Calculated properties

Formula & Symmetry & Case & Theory & Remark & Substitution energy E$_{sub}$ [eV] \\
\hline
As$_{2}$SSe$_{2}$ & C2/m & arsenic-site silicon (Si$_{\mathrm{As}}$) (6-fold site), on 1 of 12 sublattice sites & HSE06+D3(BJ) & doubtful: it includes the strain energy of another functional's geometry & -0.35 \\
Ca$_{2}$IrB & R3m & boron-site gallium (Ga$_{\mathrm{B}}$), on 1 of 13 sublattice sites & PET-MAD-S 1.6 (machine-learned potential) & - & -0.70 \\
SrNbNO$_{2}$ & P4mm & strontium-site lanthanum (La$_{\mathrm{Sr}}$), on 1 of 8 sublattice sites & optB88-vdW & doubtful: it includes the strain energy of another functional's geometry & -0.69 \\
Ba$_{4}$SiCl$_{4}$ & C2/m & barium-site potassium (K$_{\mathrm{Ba}}$) (next to 4 Cl and 2 Si), on 1 of 12 sublattice sites & DFT (PBEsol) & doubtful & 0.94 \\
wurtz-stannite MgCu$_{2}$SiSe$_{4}$ & - & selenium-site oxygen (O$_{\mathrm{Se}}$) (site 3 of 3), on 1 of 16 sublattice sites & DFT (r2SCAN) & - & -1.91 \\
InP & - & indium-site lutetium (Lu$_{\mathrm{In}}$), on 1 of 16 sublattice sites & DFT (PBEsol) & - & -1.19 \\
Ni$_{2}$In$_{3}$ & P$\bar{3}$m1 & nickel-site molybdenum (Mo$_{\mathrm{Ni}}$), on 1 of 12 sublattice sites & DFT (r2SCAN) & doubtful & 2.16 \\
Ca4PdO6 & R-3c & K substituting for Ca (6-fold site), 1 in 16 & DFT (r2SCAN) & - & 5.40 \\